DFT results

According to DFT (r2SCAN), an O atom (bonded to 2 In, 1 Ga and 1 Zn; to 1 In, 1 Ga and 1 Zn without the defect; 3.88 Å from the defect) at an O vacancy (charge +2; the missing O was bonded to 2 In and 2 Zn; nearest metals Zn at 1.6 Å, Zn at 1.9 Å, In at 2.5 Å, In at 2.6 Å and Ga at 3.0 Å) in InGaZnO4 quenched into the amorphous state at 270 K ps⁻¹ (remark: such values missed their lab check; a learned potential made the glass; includes a lasting rearrangement of the glass; the sign means little, as η is near 1) has a ¹⁷O quadrupole coupling C_Q (eQV_zz/h) of 3.07 MHz and an electric field gradient asymmetry parameter of 0.92.